According to AM05, La2O5Se2Sn2 in I4/mmm, #139 has a calculated E_gap of 0.00 eV.
According to DFT-PBEsol, Ir4N in Pm-3m (remark: doubtful: two programs disagree under PBEsol) has a polycrystalline transverse sound velocity of 1.942 km s⁻¹ and a Debye temperature ΘD from the average sound velocity of 277.5 K.